Calculated properties

C28H22O2S4 in P21/c, no. 14
functional: HSE06+D3(BJ)
calculated smallest direct gap: 1.885 eV

Ba2Sc2S5 in Ima2
functional: HSE06 hybrid DFT
calculated smallest direct gap: 2.488 eV

GaYSc6N8 in C2, no. 5
functional: r2SCAN meta-GGA
calculated smallest direct gap: 0.732 eV

Ba2ZnAsBi in P21/m, no. 11
functional: mBEEF
calculated smallest direct gap: 0.572 eV

CsLi2AsO4 in I-42m
functional: HSE06 hybrid DFT
calculated smallest direct gap: 5.333 eV

MnSnO4 in P21/c, no. 14
functional: HSE06 hybrid DFT
calculated smallest direct gap: 2.757 eV
largest spin moment on one atom: 2.952 μB

AgCNS in C2/c, +2.25% shear strain between [100] and [010]
functional: CAM-B3LYP
calculated smallest direct gap: 6.827 eV

ZnLi2SiS4 in I-4, no. 82
functional: HSE06 hybrid DFT
calculated smallest direct gap: 4.436 eV

C4H11NO2Se in Pmn21, no. 31
functional: GW (G₀W₀@HSE06)
calculated smallest direct gap: 7.710 eV

Zn2HgCdS3Se in Cm, no. 8
functional: HSE06 hybrid DFT
calculated smallest direct gap: 1.785 eV
hole mass (harmonic mean over directions): 0.357 m_e

Kr in P63/mmc, no. 194
functional: rVV10
calculated smallest direct gap: 6.751 eV
experiment: Kr (solid, Fm-3m): band gap = 11.6 eV (single crystal)

dimorphite (As4S3) in Pnma, no. 62, (001)-plane biaxial strain: -0.5%
functional: DD-r2SCANH
calculated smallest direct gap: 3.533 eV